First-principles data

formula; case; theory; remark; apparent barrier (transition state vs. separated reactants) [eV]; activation energy from the adsorbed state [eV]
amorphous SiO₂ with 4.1 OH/nm²; "reaction O-H* + Ru(EtCp)2 → O-Ru(EtCp)* + EtCpH (Ru(EtCp)2 = bis(ethylcyclopentadienyl)ruthenium) at a full inhibitor layer of butyl(dimethylamino)dimethylsilane (bound by SiMe2(nBu)(NMe2) + H* → SiC6H15* + C2H7N; 2.1 per nm²), less one molecule per cell,, slab cell with a surface area of 1.45 nm²"; optB88-vdW//r2SCAN+rVV10; "not checked against measurements; an unconfirmed saddle; one patch of a glass that a learned potential made; the slab has a lower form"; 0.50; 1.90